Simulation summary

## monoclinic ZrO2 (space group P21/c), Si on Zr's site next to interstitial O
DFT-HSE06 results
remark: the host may rearrange around Si_Zr–O_i(+2)
net spin moment (charge +2): 0 μB